Computed values

When rhombohedral ordered Zn$_{0.25}$Mg$_{0.75}$S$_{0.75}$Se$_{0.25}$ [R3m] ((11$\bar{2}$0) plane strained biaxially by +1.5%) is calculated with r2SCAN+D4, the elastic strain energy is 3.388 meV atom⁻¹ and the mean in-plane normal stress in the tension-positive convention is 1.609 GPa. When hexagonal Al6 Sc2 Y1 [P6/mmm] is calculated with MS-B86bl, the cell volume per atom is 19.6 Å³ per atom.